Simulation summary

MoSSe, sheet | CHGNet 0.3.0 (machine-learned potential) | average in-plane Young's modulus of the sheet: 72.20 N/m
SnHfS₄, sheet | MACE-MPA-0 (machine-learned potential) | average in-plane Young's modulus of the sheet: 64.75 N/m